DFT results

Formula	Symmetry	System	Theory	Formation energy [eV]
Pb<sub>6</sub>SSe<sub>3</sub>Te<sub>2</sub>	P4mm	Te<sub>Se</sub><sup>0</sup> (site 1 of 3), relative to the pure elements, supercell of 24 atoms	PET-OMat-S (machine-learned potential)	0.36